First-principles data

Q: What does r2SCAN give for a Zr_U center in U2N3 [No. 164] (1 of 12 replaced)?
A: The mean density of states in a window of roughly ±0.4 eV centred on E_F is 0.576 states/eV per atom, the degree of spin polarisation around E_F is 89.39 %, the net μ_spin per cell is 16 μB and the maximum local spin moment is 1.586 μB.